## NiPtSn in #11
DFT (LDA) results
calculated electronic band gap: 0.00 eV

## SbTeBr in #156, free-standing 2D crystal, 3 layers
DFT (LDA) results
remark: doubtful: so small a gap may close between the k-points
calculated electronic band gap: 0.03 eV